| formula | space group | case | theory | remark | result |
|---|---|---|---|---|---|
| unsupported w-ZnO(0001) film (P6_3mc, 6 cation layers) | - | 2×2 supercell, 4 NH2⁻ adsorbed on the positive surface and as many H⁺ on the negative surface per 36 Å² cell | r²SCAN+rVV10 | not checked against measurements; includes the effect of the field from its faces' net charge; the bare film is only metastable | energy of reaction of the pristine film with NH3, per charge pair formed on its faces (negative if exothermic) -0.970 eV |
| gas-phase reaction SiF3I + HI → SiF2I2 + HF | - | - | r²SCAN-D4//ωB97X-D3(BJ) | - | molar reaction enthalpy ΔrH at T = 298 K 78.8 kJ/mol |
| Nb4N3 | I4/mmm | Ge on N's site, the lowest of the inequivalent sites | RPBE on r²SCAN geometries | not checked against measurements | solution energy of Ge relative to bulk Ge and N2 5.27 eV |
| orthorhombic-phase (100) Hf0.5Zr0.5O2 on top of a-SiO2 | - | Zr atom (bonded to 6 O at 2.10 to 2.30 Å and 1 Cl at 2.42 Å; bonded to the added Cl; 1.7 Å into the orthorhombic Hf0.5Zr0.5O2 from the interface) at an O vacancy with added Cl (charge 0; spin moment 1 μB; 0.6 Å into the orthorhombic Hf0.5Zr0.5O2 from the interface) in a stack | r²SCAN ΔSCF on HSE06 geometries | atoms' shifts narrowly missed their lab check; one small model of the interface; the alloy is an ordered stand-in; the mean of any spin-split line | Zr 3d core-level binding-energy shift relative to the mean line inside the defect-free orthorhombic Hf0.5Zr0.5O2 -1.75 eV |
| Ga vacancy near the SiO2 interface on both polar faces of Al0.25Ga0.75N | - | 3.9 Å deep in Al0.25Ga0.75N from interface 2, the N-polar (000-1) face of Al0.25Ga0.75N in contact with SiO2, 4-fold N coordinated | r2SCAN | one site in one model; a broken-symmetry spin state; the same calculation in HSE06 missed its lab check | disproportionation energy U_eff for 2 D^q → D^(q+1) + D^(q−1), q = 0 0.75 eV |
| rutile SnO2 | P42/mnm | Re on Sn's site, charge +2, spin 1/2, about D2h symmetry, nucleus: Sn with 6 O at 2.04 to 2.17 Å, 3.76 Å from the atom with the most spin, mean of 4 alike | HSE06 | the isotropic part lacks core polarization | A(¹¹⁹Sn) principal value (smallest in magnitude) -81.9 MHz; A(¹¹⁹Sn) principal value (middle in magnitude) -82.8 MHz; largest-magnitude principal value of the ¹¹⁹Sn hyperfine tensor -97.6 MHz |
| *CH2NH2 → *CHNH2 + *H over Pt(111) | - | - | rev-vdW-DF2 | - | transition-state C–H bond length for the bond being broken 1.49 Å; ν‡ (magnitude of the imaginary frequency, fixed slab) 791 cm^-1; q_Bader(ads) at the TS 0.14 e; zero-point energy contribution to the forward activation barrier -0.15 eV |
| t-phase Hf0.5Zr0.5O2 (space group P42/nmc) with 6.25 cation% Y and 6.25 cation% P | - | unstressed, disorder represented by a single Hf14Zr14Y2P2O64 quasirandom cell | PBEsol | not checked against measurements; the tetragonal cell is distorted, and is tetragonal only on average | ε∞ (mean) 5.12 |